Simulation summary

At the r²SCAN level, the (131) Sc<sub>5</sub>Ir<sub>4</sub>Ga surface (Cmmm) shows a surface formation energy of 1.84 J/m².